Computed values

ordered Mg0.25Zn0.75O (space group Pm-3m, #221) by rigid-ion Morse (force field) -> ω_max(Γ) of the simulation cell 669.2 1/cm, formation energy referenced to the Fm-3m phases of ZnO and MgO 2.578 meV atom⁻¹
3C-CSi by PBEsol -> ω_max(Γ) of the simulation cell 837.8 1/cm, ΔE_mix vs. Fd-3m C and Fd-3m Si -273.4 meV atom⁻¹
In2PN (space group P-4m2) by MACE-MPA-0 (machine-learned potential) -> ω_max(Γ) of the simulation cell 417.9 1/cm, formation energy referenced to the F-43m phases of InP and InN 118.0 meV atom⁻¹
Mg3CdH5F3 (space group Amm2) by SevenNet-0 (machine-learned potential) -> ω_max(Γ) of the simulation cell 1456 1/cm, formation energy referenced to the Cmmm phases of Mg3CdF8 and Mg3CdH8 41.11 meV atom⁻¹
KNa3Cu4Mo4N8 (space group I-4m2) by PET-OMAD-S (machine-learned potential) -> ω_max(Γ) of the simulation cell 531.1 1/cm
CrGe2S2Se (space group Immm, #71) by PET-OMat-S (machine-learned potential) -> ω_max(Γ) of the simulation cell 197.0 1/cm
As2Br3Ca2PSi2 (space group Cm, #8) by PET-OMat-S (machine-learned potential) -> ω_max(Γ) of the simulation cell 474.1 1/cm
Hf2InO7Y (space group C2, #5) by SevenNet-0 (machine-learned potential) -> ω_max(Γ) of the simulation cell 837.7 1/cm